DFT results

1. the (102)[010] symmetric tilt grain boundary in rutile SnO2: r²SCAN nearest-neighbour O–O distance 2.57 Å, closest O-Sn distance 1.96 Å, nearest-neighbour Sn–Sn distance 2.90 Å
2. [010](401) symmetrical tilt boundary in rutile-type TiO₂: r²SCAN (remark: may depend on the cell's size; a lower structure may exist; the boundary is a wide layer) nearest-neighbour O–O distance 2.34 Å, closest O-Ti distance 1.77 Å, nearest-neighbour Ti–Ti distance 2.89 Å